{"compound": "BrCaHO", "space_group": "P63mc, no. 186", "method": "r²SCAN shifted to the HSE06 gap", "long-wavelength refractive index": 1.75, "electronic contribution to the dielectric constant": 3.08, "refractive index at 589 nm": 1.78, "zero-frequency electronic birefringence Δn(0)": 0.017, "optical birefringence at 589 nm": 0.016, "Abbe number V_d": 41}
{"compound": "CsMgPbRb", "space_group": "P21/m, no. 11", "method": "r²SCAN shifted to the HSE06 gap", "long-wavelength refractive index": 3.43, "electronic contribution to the dielectric constant": 11.8, "refractive index at 589 nm": 2.48, "zero-frequency electronic birefringence Δn(0)": 0.661, "optical birefringence at 589 nm": 0.624, "threshold energy for direct absorption of 1 per micrometer [eV]": 0.68}
{"compound": "laurite (RuS2)", "method": "r²SCAN shifted to the HSE06 gap", "long-wavelength refractive index": 3.49, "electronic contribution to the dielectric constant": 12.2, "refractive index at 589 nm": 3.83, "threshold energy for direct absorption of 1 per micrometer [eV]": 2.83, "computed optical absorption onset relative to E_g [eV]": 1.10, "threshold energy for direct absorption of 10 per micrometer [eV]": 3.21}
{"compound": "fergusonite ErNbO4", "method": "r²SCAN shifted to the HSE06 gap", "long-wavelength refractive index": 2.10, "electronic contribution to the dielectric constant": 4.43, "refractive index at 589 nm": 2.15, "zero-frequency electronic birefringence Δn(0)": 0.114, "optical birefringence at 589 nm": 0.124, "Abbe number V_d": 37}
{"compound": "InO3Sb", "space_group": "R3m, no. 160", "method": "r²SCAN shifted to the HSE06 gap", "long-wavelength refractive index": 2.01, "electronic contribution to the dielectric constant": 4.03, "refractive index at 589 nm": 2.06, "zero-frequency electronic birefringence Δn(0)": 0.037, "optical birefringence at 589 nm": 0.047, "Abbe number V_d": 26}
{"compound": "Cu2GeS2Se2Zn", "space_group": "Pmn21, no. 31", "method": "r²SCAN shifted to the HSE06 gap", "long-wavelength refractive index": 2.76, "electronic contribution to the dielectric constant": 7.62, "refractive index at 589 nm": 3.08, "zero-frequency electronic birefringence Δn(0)": 0.055, "optical birefringence at 589 nm": 0.189, "threshold energy for direct absorption of 1 per micrometer [eV]": 1.60}
{"compound": "CuF12K4Ni3", "space_group": "Im-3m, no. 229", "method": "r²SCAN+U shifted to the HSE06 gap", "long-wavelength refractive index": 1.48, "electronic contribution to the dielectric constant": 2.20, "refractive index at 589 nm": 1.49, "Abbe number V_d": 76, "threshold energy for direct absorption of 1 per micrometer [eV]": 4.25, "computed optical absorption onset relative to E_g [eV]": 0.10}
{"compound": "I12NiSc7", "space_group": "R-3, no. 148", "method": "r²SCAN+rVV10 shifted to the HSE06 gap", "long-wavelength refractive index": 2.77, "electronic contribution to the dielectric constant": 7.67, "refractive index at 589 nm": 2.08, "zero-frequency electronic birefringence Δn(0)": 0.253, "optical birefringence at 589 nm": 0.705, "threshold energy for direct absorption of 1 per micrometer [eV]": 0.97}
{"compound": "K2O8PbSe2", "space_group": "R-3m, no. 166", "method": "r²SCAN shifted to the HSE06 gap + spin-orbit coupling", "long-wavelength refractive index": 1.81, "electronic contribution to the dielectric constant": 3.26, "refractive index at 589 nm": 1.84, "zero-frequency electronic birefringence Δn(0)": 0.007, "optical birefringence at 589 nm": 0.005, "Abbe number V_d": 36}
{"compound": "K6MnTe4", "space_group": "P63mc, no. 186", "method": "r²SCAN+rVV10 shifted to the HSE06 gap", "long-wavelength refractive index": 2.03, "electronic contribution to the dielectric constant": 4.11, "refractive index at 589 nm": 2.17, "zero-frequency electronic birefringence Δn(0)": 0.011, "optical birefringence at 589 nm": 0.015, "threshold energy for direct absorption of 1 per micrometer [eV]": 2.67}
{"compound": "MgZr2F10", "space_group": "C2/c", "method": "r²SCAN shifted to the HSE06 gap", "long-wavelength refractive index": 1.50, "electronic contribution to the dielectric constant": 2.26, "refractive index at 589 nm": 1.51, "zero-frequency electronic birefringence Δn(0)": 0.025, "optical birefringence at 589 nm": 0.026, "Abbe number V_d": 79}
{"compound": "CuO3Y", "space_group": "Pnma, no. 62", "method": "r²SCAN shifted to the HSE06 gap", "long-wavelength refractive index": 2.73, "electronic contribution to the dielectric constant": 7.43, "refractive index at 589 nm": 3.64, "zero-frequency electronic birefringence Δn(0)": 0.230, "optical birefringence at 589 nm": 0.402, "threshold energy for direct absorption of 1 per micrometer [eV]": 1.85}